Computed values

| formula | space group | functional | remark | enthalpy of formation [eV atom⁻¹] | measured |
|---|---|---|---|---|---|
| LuFCl2 | C2/c | r2SCAN | - | -3.14 | - |
| rhombohedral Ca₄N₂HCl | R3̄m, rhombohedral | optB86b-vdW | doubtful: it includes the strain energy of another functional's geometry | -1.39 | - |
| trigonal Cd₂Ba₂O₂SeTe | P3m1, trigonal | r2SCAN | - | -1.81 | - |
| tetragonal SnGeSe₄ | P4̄2c, tetragonal | PBEsol | - | -0.24 | - |
| SbSeCl | P21/m | RPA@r2SCAN | doubtful: it includes the strain energy of another functional's geometry | -0.50 | - |
| orthorhombic Ga₄InP₅ | Imm2, orthorhombic | GAM | - | -0.29 | - |
| trigonal SnLaSbO₆ | P312, trigonal | MACE-MPA-0 (machine-learned potential) | - | -2.33 | - |
| tetragonal SnPd₅Si | P4/mmm, tetragonal | PBEsol | - | -0.65 | - |
| ScGeSe3 | Cmc21 | r2SCAN+rVV10 | - | -1.04 | - |
| rhombohedral Rb₄SeTe | R3̄m, rhombohedral | PBEsol | - | -1.02 | - |
| tetragonal Cu₂BeGeTe₄ | I4̄, tetragonal | r2SCAN+D3(BJ) | - | -0.18 | - |
| tetragonal Cu₂RhSc | I4/mmm, tetragonal | PBEsol | - | -0.45 | - |
| tetragonal Ti₂TaC₃ | P4/nmm, tetragonal | PET-OMat-S (machine-learned potential) | - | -0.83 | - |
| orthorhombic Al₄Cu₂Rh | Cmmm, orthorhombic | rSCAN | doubtful: it includes the strain energy of another functional's geometry | -0.53 | - |
| tetragonal Zn₂NiSc₃ | P4/mmm, tetragonal | HSE06 | doubtful: it includes the strain energy of another functional's geometry | -0.44 | - |
| tetragonal Al₃NiCoRu | P4mm, tetragonal | PET-OMat-S (machine-learned potential) | - | -0.64 | - |
| rhombohedral SnAg₅ | R32, rhombohedral | PBEsol | - | -0.04 | - |
| Li2RuCl6 | R-3 | r2SCAN+D3(BJ) | - | -1.38 | - |
| Hf2Ti2CN3 | P-3m1 | SevenNet-0 (machine-learned potential) | - | -1.48 | - |
| monoclinic Re₃Nb₂ | C2/m, monoclinic | BLYP | - | -0.08 | - |
| monoclinic ScGe₂SbTe₅ | Cm, monoclinic | HSE06 | - | -0.42 | - |
| hexagonal Lu₂TeSeH₂ | P6̄m2, hexagonal | LDA | - | -1.33 | - |
| rhombohedral Ti₂CSb | R3̄m, rhombohedral | LAK | - | -0.61 | - |
| rhombohedral Cd₄MgSSe₄ | R3m, rhombohedral | PBEsol | - | -0.71 | - |
| rhombohedral PbCd₃Se₄ | R3m, rhombohedral | TPSS | doubtful: it includes the strain energy of another functional's geometry | -0.52 | - |
| YNiSi | P63/mmc | PBEsol | - | -0.83 | - |
| orthorhombic ZrAsSe | Immm, orthorhombic | MACE-MPA-0 (machine-learned potential) | - | -1.07 | - |
| monoclinic Ag₂AuPt₃Pd₄La₂ | Pm, monoclinic | r2SCAN | - | -0.67 | - |
| trigonal AlIn₃As₂Sb₂ | P3m1, trigonal | PBEsol | - | -0.12 | - |
| rhombohedral Al₃GaHf₂ | R3̄m, rhombohedral | PET-OMAD-S (machine-learned potential) | - | -0.45 | - |
| rhombohedral ZnHg₂PbS₄ | R3m, rhombohedral | SCAN+rVV10 | doubtful: it includes the strain energy of another functional's geometry | -0.38 | - |
| L12 SnNi₃ | Pm3̄m, cubic | HSE06 | doubtful: it includes the strain energy of another functional's geometry | -0.16 | SnNi3 (P63/mmc): formation enthalpy -97.3 kJ/mol, or -0.252 eV/atom (298 K) |